Computed values

free-standing (110)-cut slab of CaF₂-type CeO2 (Fm-3m) containing 8 cation planes, both surfaces substituted, each with 1 × (3 O → 2 N) per 42 Å² by r2SCAN on r2SCAN+rVV10 geometries (remark: not checked against measurements) => surface energy (mean of both faces, relative to the crystal and free NH3 and H2O at 0 K) 3.25 J/m², energy relative to the bulk cubic (fluorite, Fm-3m) phase and free NH3 and H2O at 0 K 1054.6 meV per cation, energy change from the bare film (per 3 O replaced by 2 N, taking up NH3 and giving off H2O, negative if favorable) 5.273 eV, magnitude of the difference between its faces' vacuum levels 0.00 eV
the reaction CH3CH(CH3)NH* → CH3CH(CH3)N* + H* on Ni/Si-terminated NiSi(010) (axes b < a < c) by harmonic transition-state theory on RPBE//rev-vdW-DF2 => log10 of the forward rate constant in s⁻¹ (200 °C) 3.3, log10 of the forward rate constant in s⁻¹ (300 °C) 5.1, log10 of the forward rate constant in s⁻¹ (400 °C) 6.3, log10 of the backward rate constant in s⁻¹ (300 °C, per site at unit coverages) 2.8
interstitial Ir in OH-containing a-SiO2 at one OH group per six Si, most stable site in each amorphous cell, cell-averaged by r2SCAN+rVV10 on r2SCAN geometries (remark: not checked against measurements; the glass is a bond-switching model) => transition level above valence band (+2/+1) 0.96 eV, transition level above valence band (+1/0) 2.42 eV, transition level above valence band (0/-1) 3.88 eV
zircon (ZrSiO4), phosphorus–vacancy complex (P_Si–Vac_O), charge 0, spin 1/2, about Cs symmetry, nucleus: Si with 4 O at 1.63 Å, 3.62 Å from the atom with the most spin by HSE06 => net spin on the atom (in its Voronoi cell) 0.006 electrons, net s spin on the atom (in its PAW sphere) 0.003 electrons, net p spin on the atom (in its PAW sphere) 0.002 electrons, net d spin on the atom (in its PAW sphere) 0.001 electrons